Computed values

Hf4CoP (P4/mcc), (101) surface plane, d_slab = 8.1 Å | SOGGA (remark: doubtful: it includes the strain energy of another functional's geometry) | surface energy per unit area: 2.2 J/m^2
AgAl (P4/mmm), (100) surface plane, d_slab = 10.0 Å | MACE-MPA-0 (machine-learned potential) | surface energy per unit area: 0.8 J/m^2